First-principles data

1. hexagonal GeSb<sub>2</sub>Zr<sub>6</sub> (P-62m): BEEF-vdW (remark: doubtful: it includes the strain energy of another functional's geometry) formation energy -0.67 eV per atom
2. monoclinic Ba<sub>2</sub>BiO<sub>6</sub>Sb: SevenNet-0+D3(BJ) (machine-learned potential) formation energy -2.20 eV per atom
3. tetragonal V-Ir compound VIr<sub>2</sub> (I4<sub>1</sub>/amd): DFT (LDA) (remark: doubtful: it includes the strain energy of another functional's geometry) formation energy -0.49 eV per atom
4. tetragonal Mg-Mn-Rh compound MgMn<sub>2</sub>Rh<sub>3</sub> (P4/mmm): BEEF-vdW (remark: doubtful: it includes the strain energy of another functional's geometry) formation energy -0.32 eV per atom
5. rhombohedral Ag-Al compound Ag<sub>4</sub>Al<sub>3</sub> (R3m): r2SCAN+D3(BJ) formation energy -0.02 eV per atom
6. Nb2NiGe2 (C2/m): PET-OMat-S (machine-learned potential) formation energy -0.41 eV per atom
7. trigonal lanthanum tin iodide La<sub>2</sub>SnI<sub>2</sub> (P-3m1): rVV10 formation energy -1.41 eV per atom
8. Tl4ZnHgSn2S8 (P2): SCAN+rVV10 (remark: doubtful: it includes the strain energy of another functional's geometry) formation energy -0.47 eV per atom